DFT results

[TASK] Al₂Te₃ in Imm2: calculated direct gap Eg,dir = 2.156 eV [experimental value: Al2Te3 (wurtzite, P63mc): optical gap 2.2 eV (300 K)]
[HSE06] Sr₂CoH₅ in I4mm: calculated direct gap Eg,dir = 1.069 eV
[PBEsol+D3(BJ)] Ba₂Lu₂O₅ in Ima2, (100) in-plane biaxial strain of +1.5%, no out-of-plane cell relaxation: calculated direct gap Eg,dir = 2.291 eV
[SCC-DFTB+LJ (tight binding)] C11H7N in P21, +0.75% biaxial strain in the (001) plane: calculated direct gap Eg,dir = 3.153 eV
[HSE06+D3(BJ)] C4Br6 in C2/m: calculated direct gap Eg,dir = 4.442 eV, harmonic average of the effective mass of holes over crystal directions = 1.681 mₑ
[M06-HF] AgC₂N₃ in Pnma: calculated direct gap Eg,dir = 10.79 eV
[HSE06] Mg₃ZnSe₃Te in Pmm2: calculated direct gap Eg,dir = 2.611 eV
[optB88-vdW] C₂₆H₈I₂F₁₄N₂O₄ in P-1: calculated direct gap Eg,dir = 1.697 eV
[sX-LDA] La₂CdZnBi₂O₂ in P-4m2: calculated direct gap Eg,dir = 0.789 eV
[RS-DDH] Rb3TcO4 in I-42m, +1% uniaxial strain along [100]: calculated direct gap Eg,dir = 3.741 eV
[HSE06] PbGe₃Si₁₄C₂ in Pm, (100) in-plane biaxial strain of +2%, no out-of-plane cell relaxation: calculated direct gap Eg,dir = 0.162 eV
[HSE06+D3(BJ)] C₅H₅Cl₃Ti in P2₁/m, P = 1 GPa: calculated direct gap Eg,dir = 3.772 eV
[HSE06+D3(BJ)] C₄H₂N₁₀O₇ in Pc, P = 6 GPa: calculated direct gap Eg,dir = 3.426 eV, harmonic average of the effective mass of holes over crystal directions = 2.645 mₑ
[r2SCAN] MgCdZnHgTe4 in Pmm2, -1% uniaxial strain along [010]: calculated direct gap Eg,dir = 1.034 eV
[HSEsol] Ca₃LuNP₂ in Immm: calculated direct gap Eg,dir = 1.462 eV
[HSE06] SnBiSbTe₄ in P2₁/m, in the GeBiSbTe₄ lattice: calculated direct gap Eg,dir = 0.536 eV